Computed values

crystal & space group & case & theory & remark & result \\
\hline
Mo5Pt4 & I4/mmm, No. 139 & - & SG4 & - & DOS within ~0.4 eV of EF 0.829 states/eV per atom \\
V2Pt9Zn & P4/mmm, No. 123 & neutral Zn vacancy (Vac(Zn)), 48-atom cell & r2SCAN & - & DOS within ~0.4 eV of EF 0.813 states/eV per atom; spin polarization near the Fermi level 33.33 %; total spin magnetic moment of the cell 6.777 Bohr magnetons; largest on-site spin moment 1.355 Bohr magnetons \\
Ti3Rh2In3 & P-62m, No. 189 & substitutional Nb impurity at the Ti site (Nb(Ti)), 1 in 9 & PBEsol & - & DOS within ~0.4 eV of EF 0.688 states/eV per atom \\
MnSn4 & Fmmm, No. 69 & neutral O at an interstitial site (O(i)), 30-atom cell & LDA & - & DOS within ~0.4 eV of EF 0.708 states/eV per atom; spin polarization near the Fermi level -0.15 %; total spin magnetic moment of the cell 0.128 Bohr magnetons; largest on-site spin moment 2.668 Bohr magnetons \\
Nb3Rh & Pm-3n, No. 223 & substitutional Sn impurity at the Rh site (Sn(Rh)), 1 in 8 & TM & - & DOS within ~0.4 eV of EF 0.922 states/eV per atom \\
TiW2Mn & P4/nmm & Mo substituting for Mn, 25% Mo & PBEsol & - & DOS within ~0.4 eV of EF 0.639 states/eV per atom \\
ZrPt3S2Se6 & P3m1 & - & LDA & - & DOS within ~0.4 eV of EF 0.198 states/eV per atom \\
Au5Ag2Zn5 & C2/m & Pd substituting for Au (next to 4 Ag, 2 Au and 6 Zn), 1 in 15 & PBEsol & doubtful & DOS within ~0.4 eV of EF 0.289 states/eV per atom \\
AgGa2Se4 & I-4 & Ge substituting for Ga (site 1 of 2), 1 in 10 & HSE06 & doubtful: it relaxed to a cell whose proportions differ from the given one's by over 8% & DOS within ~0.4 eV of EF 0.493 states/eV per atom \\
Nb18SeS17 & R3m & - & PBEsol & - & DOS within ~0.4 eV of EF 0.582 states/eV per atom \\
Co3In7 & Im-3m, No. 229 & neutral In vacancy (V(In)) (7-fold site), 40-atom cell & r2SCAN+rVV10 & - & DOS within ~0.4 eV of EF 0.505 states/eV per atom; spin polarization near the Fermi level -43.93 %; total spin magnetic moment of the cell 13.53 Bohr magnetons; largest on-site spin moment 1.691 Bohr magnetons \\
delta-Pd2Al3 & P-3m1 & Cu substituting for Al (11-fold site), 11.1% Cu & mBEEF & - & DOS within ~0.4 eV of EF 0.302 states/eV per atom \\
SrZn4Ge3 & P4/mmm, No. 123 & neutral Ge vacancy (V(Ge)) (5-fold site), 32-atom cell & HSE06 & - & DOS within ~0.4 eV of EF 0.190 states/eV per atom \\
Ca2Rh3CuSb4 & C222 & - & r2SCAN & - & DOS within ~0.4 eV of EF 0.504 states/eV per atom \\
SrCuGe & P213 & - & r2SCAN & doubtful: the average over energy may be far from the value at the Fermi level itself, and can even change the other way & DOS within ~0.4 eV of EF 0.457 states/eV per atom \\
Nb4WC2N3 & P-6m2, No. 187 & neutral Nb-on-W antisite (Nb(W)), 40-atom cell & r2SCAN+SOC & - & DOS within ~0.4 eV of EF 0.320 states/eV per atom \\
ordered W0.75Mo0.25 & P4/mmm, No. 123 & neutral W-on-Mo antisite (W(Mo)), 32-atom cell & PBEsol & - & DOS within ~0.4 eV of EF 0.511 states/eV per atom \\
Ta6CoC3S6 & C2/m & neutral Ta vacancy (6-fold site), 32-atom cell & PBEsol & - & DOS within ~0.4 eV of EF 0.385 states/eV per atom; total spin magnetic moment of the cell 0.000 Bohr magnetons; largest on-site spin moment 0.000 Bohr magnetons \\
Y2ZrN3 & I4/mmm & - & PBEsol & - & DOS within ~0.4 eV of EF 0.186 states/eV per atom \\
Pt2CuGa & P4/mmm & - & r2SCAN+SOC & - & DOS within ~0.4 eV of EF 0.232 states/eV per atom \\
MnFeNi2 & P4/mmm, No. 123 & - & optPBE-vdW & - & DOS within ~0.4 eV of EF 1.055 states/eV per atom; largest on-site spin moment 2.768 Bohr magnetons \\
NiAs-type TiSe & - & substitutional Mg impurity at the Ti site (Mg(Ti)), 1 in 18 & r2SCAN & - & DOS within ~0.4 eV of EF 0.734 states/eV per atom \\
VRh6Al & P4/mmm & Cu substituting for Rh (site 2 of 2), 1 in 24 & AM05 & - & DOS within ~0.4 eV of EF 0.850 states/eV per atom \\
Zr3TaSe8 & R-3m, No. 166 & - & rVV10 & - & DOS within ~0.4 eV of EF 0.334 states/eV per atom \\
corundum-type V2O3 & R-3c, No. 167 & substitutional Fe impurity at the vanadium site (Fe(V)), 1 in 16 & HSE06 & - & DOS within ~0.4 eV of EF 0.038 states/eV per atom; spin polarization near the Fermi level -27.28 %; total spin magnetic moment of the cell 35 Bohr magnetons; largest on-site spin moment 4.190 Bohr magnetons \\
CaLa2Ag5Au & Amm2, No. 38 & - & PBEsol & - & DOS within ~0.4 eV of EF 0.677 states/eV per atom; G_VRH 16.46 GPa; aggregate Young's modulus Y (VRH) 45.10 GPa; highest Gamma-point phonon wavenumber of the calculated cell 172.2 1/cm; mixing energy relative to CaLa2Ag6 and CaLa2Au6 in the P6/mmm structure -11.52 meV per atom; Poisson's ratio (Voigt–Reuss–Hill average) 0.370 \\
SrMgAu & Pnma, No. 62 & - & OFR2 & - & DOS within ~0.4 eV of EF 0.542 states/eV per atom \\
TaRu3 & C2/m & neutral Ru vacancy (site 3 of 3), 32-atom cell & r2SCAN & - & DOS within ~0.4 eV of EF 1.022 states/eV per atom \\
CaAg2In2 & Fmmm, No. 69 & substitutional Ga impurity at the In site (Ga(In)) (5-fold site), 1 in 12 & LDA & - & DOS within ~0.4 eV of EF 0.446 states/eV per atom \\
Ru & - & Lu substitutional (Lu(Ru)), 1 in 36 & HSEsol & - & DOS within ~0.4 eV of EF 0.619 states/eV per atom \\
Pd13B2 & P-1, No. 2 & substitutional Li impurity at the Pd site (Li(Pd)) (site 6 of 7), 1 in 26 & r2SCAN+SOC & - & DOS within ~0.4 eV of EF 0.777 states/eV per atom \\
Rh2InSi & P4/mmm, No. 123 & - & AM05 & - & DOS within ~0.4 eV of EF 0.330 states/eV per atom \\